Computed values

Re on Ru's site at the intrinsic stacking fault on (111) in Ru (space group Fm-3m) was studied in r²SCAN (VASP), where its Bader charge of Re (on the site nearest the fault plane) equals 0.4 e, its shortest Re-Ru distance (on the site nearest the fault plane) equals 2.617 Å, its displacement of Re off its site (on the site nearest the fault plane) equals 0.00 Å, its Bader charge of Re (far from the fault) equals 0.4 e, its shortest Re-Ru distance (far from the fault) equals 2.679 Å and its displacement of Re off its site (far from the fault) equals 0.00 Å.
one Re atom on a free-standing h-BN monolayer with a four-atom vacancy (one B atom plus its three nearest neighbors removed) (where the adatom comes to rest) was studied in r²SCAN+rVV10, where its Bader charge of Re equals 0.28 e, its Hirshfeld moment of Re equals 2.45 μB, its net spin moment equals 3 μB and its shortest Re-B distance equals 2.26 Å.
Within r²SCAN+rVV10, one rhenium atom on an unsupported 1T-phase PtSe2 monolayer with one selenium vacancy on the upper side (relaxed adsorption geometry, approach from above) is found to have a Bader charge of Re of 0.71 e, a Hirshfeld moment of Re of 2.91 μB, a net spin moment of 3 μB and a shortest Re-Pt distance of 2.50 Å.